First-principles data

CrMnO2F2 in No. 65
functional: HSE06
remark: doubtful: it includes the strain energy of another functional's geometry
formation energy per atom: -2.40 eV atom⁻¹